Computed values

DFT (r2SCAN) predicts that Ba2AgIn3Ge4 (#115) has an unscreened Drude plasma energy of 4.13 eV, a minimum unscreened plasma energy over polarizations of 1.45 eV, a lowest-energy plasmon of 11.38 eV, a fraction of incident sunlight absorbed by an opaque specimen of 43 %, a daylight transmittance of a 10 nm film of 21 % and a hyperbolic spectral bandwidth Δ(ħω) of 0.31 eV.
DFT (r2SCAN) predicts that La4AgGeO (#63) has an unscreened Drude plasma energy of 1.85 eV, a minimum unscreened plasma energy over polarizations of 1.70 eV, a lowest-energy plasmon of 11.39 eV, a negative of the ratio of the real to the imaginary part of the permittivity at 633 nm of 0.20, a fraction of incident sunlight absorbed by an opaque specimen of 48 % and a daylight transmittance of a 10 nm film of 36 %.
DFT (r2SCAN) gives La2Ir4CuAs3 (P-4m2) an unscreened Drude plasma energy of 2.93 eV, a minimum unscreened plasma energy over polarizations of 1.96 eV, a lowest-energy plasmon of 15.35 eV, a fraction of incident sunlight absorbed by an opaque specimen of 50 %, a daylight transmittance of a 10 nm film of 24 % and a hyperbolic spectral bandwidth Δ(ħω) of 0.00 eV.
DFT (r2SCAN) gives CaZnSn (#194) an unscreened Drude plasma energy of 1.55 eV, a minimum unscreened plasma energy over polarizations of 0.79 eV, a lowest-energy plasmon of 12.69 eV, a fraction of incident sunlight absorbed by an opaque specimen of 45 %, a daylight transmittance of a 10 nm film of 16 % and a hyperbolic spectral bandwidth Δ(ħω) of 0.15 eV.
DFT (r2SCAN) predicts that Ti2MnAl (#123) has an unscreened Drude plasma energy of 2.44 eV, a lowest-energy plasmon of 16.33 eV, a fraction of incident sunlight absorbed by an opaque specimen of 44 %, a daylight transmittance of a 10 nm film of 12 %, a hyperbolic spectral bandwidth Δ(ħω) of 0.00 eV and a mean imaginary part of the interband dielectric function from 800 to 2500 nm of 26.
DFT (r2SCAN) predicts that Sr2Ni3CuSn4 (P-4m2) has an unscreened Drude plasma energy of 4.56 eV, a minimum unscreened plasma energy over polarizations of 3.71 eV, a lowest-energy plasmon of 12.71 eV, a negative of the ratio of the real to the imaginary part of the permittivity at 633 nm of 0.50, a fraction of incident sunlight absorbed by an opaque specimen of 39 % and a daylight transmittance of a 10 nm film of 42 %.
DFT (r2SCAN) predicts that AgAuSn4 (P2/m) has an unscreened Drude plasma energy of 7.17 eV, a minimum unscreened plasma energy over polarizations of 6.77 eV, a lowest-energy plasmon of 12.74 eV, a negative of the ratio of the real to the imaginary part of the permittivity at 633 nm of 1.6, a fraction of incident sunlight absorbed by an opaque specimen of 20 % and a daylight transmittance of a 10 nm film of 25 %.
DFT (r2SCAN) predicts that Sc3AgC (Pm-3m) has an unscreened Drude plasma energy of 2.81 eV, a lowest-energy plasmon of 12.89 eV, a fraction of incident sunlight absorbed by an opaque specimen of 55 %, a daylight transmittance of a 10 nm film of 23 % and a mean imaginary part of the interband dielectric function from 800 to 2500 nm of 12.
DFT (r2SCAN) predicts that CaPdCuSi2 (#119) has an unscreened Drude plasma energy of 5.64 eV, a minimum unscreened plasma energy over polarizations of 5.33 eV, a lowest-energy plasmon of 14.92 eV, a negative of the ratio of the real to the imaginary part of the permittivity at 633 nm of 0.76, a fraction of incident sunlight absorbed by an opaque specimen of 38 % and a daylight transmittance of a 10 nm film of 47 %.
DFT (r2SCAN) predicts that Pd4PtCu5 (#123) has an unscreened Drude plasma energy of 5.78 eV, a minimum unscreened plasma energy over polarizations of 5.46 eV, a negative of the ratio of the real to the imaginary part of the permittivity at 633 nm of 0.40, a fraction of incident sunlight absorbed by an opaque specimen of 35 %, a daylight transmittance of a 10 nm film of 25 % and a hyperbolic spectral bandwidth Δ(ħω) of 0.00 eV.
DFT (r2SCAN) gives Y2IrB10 (#55) an unscreened Drude plasma energy of 3.44 eV, a minimum unscreened plasma energy over polarizations of 2.92 eV, a fraction of incident sunlight absorbed by an opaque specimen of 60 %, a daylight transmittance of a 10 nm film of 39 % and a mean imaginary part of the interband dielectric function from 800 to 2500 nm of 9.3.
DFT (r2SCAN) gives Sr3Rh7Ga2 (#166) an unscreened Drude plasma energy of 2.62 eV, a minimum unscreened plasma energy over polarizations of 2.04 eV, a lowest-energy plasmon of 21.45 eV, a negative of the ratio of the real to the imaginary part of the permittivity at 633 nm of 0.56, a fraction of incident sunlight absorbed by an opaque specimen of 35 % and a daylight transmittance of a 10 nm film of 23 %.